Calculated properties

the reaction HF* + O* → OH* + F* on Mo(111)
functional: harmonic transition-state theory on rev-vdW-DF2
remark: this method missed its lab check on barriers
200 °C forward rate constant per site at unit coverages, log10(k/s⁻¹): 10.2
300 °C forward rate constant per site at unit coverages, log10(k/s⁻¹): 10.7
400 °C forward rate constant per site at unit coverages, log10(k/s⁻¹): 11.1

breakdown of Ru(PF3)5* into Ru(PF3)4* and PF3* on an Ru(0001) surface carrying a preadsorbed N layer of 3.8 atoms per nm², slab cell with a surface area of 1.59 nm²
functional: harmonic transition-state theory on optB88-vdW//rev-vdW-DF2
remark: the same calculation in rev-vdW-DF2 missed its lab check on clean surfaces' barriers; the barrier may be too high, as the path starts above the reactants' lowest state; further bonds break past the saddle
base-10 logarithm of the forward reaction rate constant in s⁻¹ at 200 °C: 1.6
base-10 logarithm of the forward reaction rate constant in s⁻¹ at 300 °C: 3.5
base-10 logarithm of the forward reaction rate constant in s⁻¹ at 400 °C: 4.9
log10(reaction probability per collision from the gas) at 300 °C, site blocking by the layer ignored: -7.3